DFT results

formula; space group; system; functional; remark; result
hexagonal BCo₄La(112̄2) surface; No. 191; top layer Co, then 2 Co; DFT-r2SCAN; -; work function φ 3.36 eV
tetragonal BiLaPd₆(1 1 2) surface; No. 123; top layer BiLaPd6, then BiLaPd6; DFT-r2SCAN; -; "outward relaxation of surface Pd atoms relative to the slab center -0.12 Å; outward relaxation of surface Bi atoms relative to the slab center 0.05 Å; outward relaxation of surface La atoms relative to the slab center 0.26 Å"
LaCuMnSe3; P21/m; (100) surface, ending in Se over Mn, Se and La, from the bulk band edges; DFT-r2SCAN; -; electron affinity (EA) 4.58 eV
BaSr2MgSi2O8; P-3m1; Ba vacancy; r2SCAN with HSE06 band edges; further charges may be stable; "number of unpaired electrons in the -1 charge state 1; number of unpaired electrons in the -2 charge state 0.00"
CaCu5-type SrCu5; P6/mmm; (10-11) surface, ending in half a plane of Cu over Cu and Cu; DFT-r2SCAN; -; work function φ 4.09 eV
cubic AuCu₄Dy(1 1 0) surface; No. 216; top layer half a layer of Cu, then DyCu₂Au; DFT-r2SCAN; -; work function φ 4.17 eV
orthorhombic potassium oxopentachloromolybdate(V); No. 62; (1 0 0) slab, top layer half a layer of Cl, then Cl, from the bulk band edges; r2SCAN+rVV10; -; electron affinity (EA) 4.78 eV
CaMn2Bi2; P21/m; (001) surface, ending in Bi over Mn; DFT-r2SCAN; -; site-projected magnetic moment of the outermost Mn atoms 4.27 μ_B